According to r²SCAN, scandium chromium tungsten oxide (Sc4Cr5WO24) [Cmm2] has a crystallographic density Dx of 3.43 g/cm³, a ΔE vs. competing phases of 31 meV atom⁻¹ and a cohesive energy of 5.65 eV per atom. At the r²SCAN level, Sr5O4Te [Cmcm] shows a crystallographic density Dx of 4.78 g/cm³, a ΔE vs. competing phases of 91 meV atom⁻¹ and a cohesive energy of 4.96 eV per atom. According to r²SCAN, Yb3Cd2As2Se2 [R-3m] has a crystallographic density Dx of 7.97 g/cm³, a ΔE vs. competing phases of 32 meV atom⁻¹ and a cohesive energy of 3.50 eV per atom. According to r2SCAN+rVV10, Al2Te2S [Cc] has a crystallographic density Dx of 4.06 g/cm³ and a cohesive energy of 3.82 eV per atom. According to optB88-vdW, tantalum sulfide (Ta4S) [P4/nmm] has a crystallographic density Dx of 14.16 g/cm³, a ΔE vs. competing phases of 22 meV atom⁻¹ and a total DOS at the Fermi energy of 0.69 per eV per atom. At the r2SCAN+rVV10 level, Ba6PtBi2 intermetallic [Immm] shows a crystallographic density Dx of 6.45 g/cm³, a ΔE vs. competing phases of 118 meV atom⁻¹, a cohesive energy of 3.53 eV per atom and a total DOS at the Fermi energy of 0.44 per eV per atom. According to PBEsol, titanium tungsten carbide (TiWC2) [R3m] has a crystallographic density Dx of 10.49 g/cm³, a ΔE vs. competing phases of 38 meV atom⁻¹ and a total DOS at the Fermi energy of 0.05 per eV per atom. According to PBEsol, Pd2RhSbTe2 [Pnma] has a crystallographic density Dx of 9.41 g/cm³, a ΔE vs. competing phases of 57 meV atom⁻¹ and a total DOS at the Fermi energy of 0.46 per eV per atom. According to r2SCAN+U, holmium manganite (HoMnO3) [Pnma] has a crystallographic density Dx of 7.94 g/cm³ and a ΔE vs. competing phases of 12 meV atom⁻¹. According to r²SCAN, manganese cobalt boride (Mn5Co3B32) [P2/m] has a crystallographic density Dx of 4.60 g/cm³, a ΔE vs. competing phases of 39 meV atom⁻¹, a cohesive energy of 5.86 eV per atom and a total DOS at the Fermi energy of 0.18 per eV per atom. At the r²SCAN level, Zr5Si2SbO [Cmcm] shows a crystallographic density Dx of 6.76 g/cm³, a ΔE vs. competing phases of 51 meV atom⁻¹, a cohesive energy of 6.13 eV per atom and a total DOS at the Fermi energy of 0.45 per eV per atom. According to r²SCAN, zinc beryllium telluride (ZnBeTe2) [Cmmm] has a crystallographic density Dx of 5.09 g/cm³, a ΔE vs. competing phases of 75 meV atom⁻¹ and a cohesive energy of 2.89 eV per atom. According to r²SCAN, Heusler Co2TiGa has a crystallographic density Dx of 7.95 g/cm³, a ΔE vs. competing phases of -78 meV atom⁻¹, a cohesive energy of 4.74 eV per atom and a total DOS at the Fermi energy of 0.26 per eV per atom. According to LDA, Hf6Pd16Si7 [Fm-3m] has a crystallographic density Dx of 11.54 g/cm³, a ΔE vs. competing phases of 55 meV atom⁻¹ and a total DOS at the Fermi energy of 0.41 per eV per atom. According to r²SCAN, gold vanadium oxide (AuVO3) [Cmcm] has a crystallographic density Dx of 6.05 g/cm³, a ΔE vs. competing phases of 29 meV atom⁻¹ and a cohesive energy of 5.05 eV per atom. At the PBEsol level, KGeTe2 [P-421c] shows a crystallographic density Dx of 4.19 g/cm³ and a ΔE vs. competing phases of 53 meV atom⁻¹. According to r²SCAN, ordered W1.5Mo1.5C2 [P63cm] (nonmagnetic calculation) has a crystallographic density Dx of 12.65 g/cm³, a cohesive energy of 7.11 eV per atom and a total DOS at the Fermi energy of 0.385 per eV per atom. According to r²SCAN, Zn3Si2P2Se4 [I-42d] has a crystallographic density Dx of 4.42 g/cm³, a ΔE vs. competing phases of 24 meV atom⁻¹ and a cohesive energy of 3.36 eV per atom. In experiments on NaOH(H2O)1 (orthorhombic, Pbca), the density is 1.72 g/cm³. At the r2SCAN+rVV10 level, NaOH·H2O [P21/c] shows a crystallographic density Dx of 1.90 g/cm³, a ΔE vs. competing phases of -12 meV atom⁻¹ and a cohesive energy of 3.60 eV per atom. According to r²SCAN, thorium copper antimonide (Th3Cu3Sb4) [I-43d] has a crystallographic density Dx of 9.82 g/cm³, a ΔE vs. competing phases of 122 meV atom⁻¹, a cohesive energy of 4.63 eV per atom and a total DOS at the Fermi energy of 0.82 per eV per atom. At the r2SCAN+rVV10 level, sodium thallium sulfide (NaTlS3) [P-1] shows a crystallographic density Dx of 4.44 g/cm³, a ΔE vs. competing phases of 42 meV atom⁻¹ and a cohesive energy of 3.05 eV per atom. According to r²SCAN, ZnGe2Te [P-3m1] has a crystallographic density Dx of 5.38 g/cm³, a cohesive energy of 2.92 eV per atom and a total DOS at the Fermi energy of 0.50 per eV per atom. At the r²SCAN level, ordered LaW0.5Mo0.5N3 [Pc] shows a crystallographic density Dx of 8.12 g/cm³ and a ΔE vs. competing phases of 4 meV atom⁻¹. At the r²SCAN level, Hf2BP [P63/mmc] shows a crystallographic density Dx of 10.27 g/cm³, a ΔE vs. competing phases of 122 meV atom⁻¹, a cohesive energy of 6.64 eV per atom and a total DOS at the Fermi energy of 0.25 per eV per atom. At the r²SCAN level, NiIr3 intermetallic [I4/mmm] shows a crystallographic density Dx of 19.65 g/cm³, a ΔE vs. competing phases of 17 meV atom⁻¹, a cohesive energy of 6.47 eV per atom and a total DOS at the Fermi energy of 0.99 per eV per atom. According to r2SCAN+rVV10, palladium ruthenium iridium telluride (PdRuIr2Te8) [P21/m] has a crystallographic density Dx of 9.25 g/cm³, a ΔE vs. competing phases of 32 meV atom⁻¹, a cohesive energy of 4.19 eV per atom and a total DOS at the Fermi energy of 0.30 per eV per atom. According to r²SCAN, InAl3O6 [R3] has a crystallographic density Dx of 5.14 g/cm³, a ΔE vs. competing phases of 62 meV atom⁻¹ and a cohesive energy of 5.90 eV per atom. At the r2SCAN+U level, Na4LiCu5O6F2 [P21/m] shows a crystallographic density Dx of 4.47 g/cm³, a ΔE vs. competing phases of 41 meV atom⁻¹ and a total DOS at the Fermi energy of 0.10 per eV per atom. According to r2SCAN+rVV10, SrBiTaO4F2 [Pc] has a crystallographic density Dx of 7.89 g/cm³, a ΔE vs. competing phases of 72 meV atom⁻¹ and a cohesive energy of 5.90 eV per atom. At the LDA level, TaIr2 intermetallic [Pnma] shows a crystallographic density Dx of 21.10 g/cm³, a ΔE vs. competing phases of 47 meV atom⁻¹ and a total DOS at the Fermi energy of 0.54 per eV per atom. At the LDA level, Zr2GeAsSeS [P-4m2] shows a crystallographic density Dx of 6.86 g/cm³, a ΔE vs. competing phases of 35 meV atom⁻¹ and a total DOS at the Fermi energy of 0.27 per eV per atom. As measured, Li2ZrO3 (C2/c) has a density of 4.15 g/cm³. According to r²SCAN, lithium zirconium oxide (Li2ZrO3) [Fddd] has a crystallographic density Dx of 4.19 g/cm³, a ΔE vs. competing phases of -17 meV atom⁻¹ and a cohesive energy of 5.85 eV per atom.